Calculated properties

[N12-SX] MnRh2Ga (Fm-3m): total magnetic moment per atom = 1.11 μ_B/atom
[HSE06 hybrid DFT] La2Au6Tl (P-3m1): calculated bandgap = 0.00 eV
[LDA (VWN)] VBiO3 (Pm-3m) (remark: not the ground state): electronic density of states near the Fermi level (within about 0.2 eV) = 0.589 states/eV per atom, maximum local spin moment = 0.000 μB
[PET-OMAD-S (machine-learned potential)] Lu5Se4S (I4/mmm): stiffness matrix element C44 = 13.02 GPa, Voigt-Reuss-Hill Poisson ratio ν_VRH = 0.340, polycrystalline longitudinal elastic wave velocity v_l = 3.311 km s⁻¹, v_t (polycrystal) = 1.629 km s⁻¹, Debye temperature from elastic constants = 196.5 K
[SevenNet-l3i5 (machine-learned potential)] AlGaCu2O4 (P-3m1): modulus of rigidity (Hill average) = 64.07 GPa, aggregate Young's modulus Y (VRH) = 170.1 GPa, stiffness matrix element C11 = 239.1 GPa, stiffness matrix element C12 = 80.39 GPa, stiffness matrix element C13 = 106.0 GPa, stiffness matrix element C33 = 508.6 GPa
[MACE-MPA-0 (machine-learned potential)] HfGd2N2S2 (I4/mmm): heat of formation = -1.85 eV per atom
[evGW0@r2SCAN] GaAlAu2SSe3 (P1): calculated bandgap = 2.37 eV
[r2SCAN meta-GGA] ZnCaSr4 (P4/mmm), -1.2% (001) biaxial strain: ε_⊥ (normal to the (001) plane) = 1.008 %
[r2SCAN+rVV10] BiZnAu (Cmcm): mean atomic volume = 22.2 A^3/atom
[MACE-MPA-0 (machine-learned potential)] Al2BN2Sb (P3m1): frequency of the lowest Γ-point optical mode (negative values denote imaginary frequencies) = -184.9 cm^-1
[r2SCAN+D3(BJ)] C10H10Cl2CdN6O2 (P-1): calculated bandgap = 2.80 eV
[r2SCAN meta-GGA] AlAuTi2 (I4/mmm), at the lattice parameters of Hf2AuAl: electronic density of states near the Fermi level (within about 0.2 eV) = 0.637 states/eV per atom, avg. Fermi velocity v_F = 4.372 10⁵ m/s, spin polarisation of the electronic states near the Fermi level = 24.65 %, maximum local spin moment = 0.759 μB
[HSEsol] ZnNiCoTi (F-43m): mean atomic volume = 11.7 A^3/atom
[CHGNet 0.3.0 (machine-learned potential)] MgNi3O4 (Pm-3n): mean atomic volume = 10.1 A^3/atom
[DFT (PBEsol)] Ge4SSeTe2 (R3m), ordering with R3m symmetry, 30% of pairs unlike: orientationally averaged effective hole mass (harmonic average) = 0.600 m0, total energy with respect to the R3m configuration with 20% unlike-atom pairs = -0.663 meV atom⁻¹
[SevenNet-0 (machine-learned potential)] SnMgSe2 (P4/mmm): heat of formation = -0.75 eV per atom